Simulation summary

Task: estimate the RPBE result for an O vacancy near the interface of amorphous HfO2 on amorphous SiO2 (model 2) (1.2 Å into the amorphous SiO2 from interface 1, total charge 0, reaction: Si-Si + H2 → Si-H + H-Si) (remark: one path at one site in one model; an end point may not be fully relaxed; may include a change elsewhere in the stack; not checked against measurements).
Answer: energy of the initial state relative to the neutral site alone and H2 in the gas 0.09 eV and energy of the transition state relative to the neutral site alone and H2 in the gas 2.71 eV